At the DFT (r2SCAN) level, oxygen vacancy near the a-Y2O3/a-SiO2 interface (at a depth of 2.7 Å in amorphous Y2O3 from interface 1, 4-fold coordinated by Y) (remark: one site in one model; the glass itself may hold the carrier; the defect moves or rebonds away from this site; a lower structure may be missing; the same calculation in HSE06 missed its lab check) shows an ε(+2/0) − E_VBM, a-Y2O3 of 3.28 eV.